Computed values

| Crystal | Symmetry | System | Theory | Remark | Result |
|---|---|---|---|---|---|
| Ir0.25Rh0.75O2 | P42/mnm | random alloy | r²SCAN | - | energy of mixing -14.3 meV/atom; Ω (regular solution model) -0.228 eV per shared site; net magnetic spin moment μ_spin 0.11 μB per atom; mass per unit volume 8.33 g cm⁻³; excess volume over the linear Vegard interpolation between end members 0.0 % |
| hexagonal CaIn2P2 | No. 194 | V_In defect, at the allowed chemical potentials that minimize its formation energy | r2SCAN with HSE06 band edges | - | midgap formation energy 1.27 eV |
| A-type Gd2O3(10-11) | - | outermost layer half a plane of O, subsurface Gd | r²SCAN | - | offset of occupied surface levels above the VB edge 0.25 eV; energy of the lowest unoccupied surface state below the CBM 0.36 eV; average surface stress (fxx + fyy)/2 (positive in tension) 1.7 N/m |
| orthorhombic BaCu6Ge2S8 | No. 57 | Al_Ge defect, Wyckoff position 4d (0.46, 0.96, 0.25), growth conditions most favorable for the defect | r2SCAN with HSE06 band edges | - | formation energy at the VBM for charge state 0 0.77 eV; formation energy at the VBM for charge state -1 0.86 eV |
| ilmenite-type ZnSnO3 | R-3 | interstitial H | HSE06 | - | transition level ε(+1/0) measured from the VBM 3.34 eV; transition level ε(+1/0) measured down from the CBM 0.02 eV |
| hexagonal LaNiSb(0001) | No. 194 | outermost layer NiSb, subsurface La | r²SCAN | - | work function φ 5.13 eV |
| trigonal CoTc2O8 | No. 164 | - | r2SCAN+U+rVV10 | - | ΔHf -1.50 eV/atom |
| monoclinic Cu2TiTe3 | No. 12 | Eu_Cu defect, Wyckoff position 4i (0.29, 0, 0.57), at the chemical potential limit that most favours the defect | r2SCAN with HSE06 band edges | further charges may be stable | midgap formation energy 1.86 eV |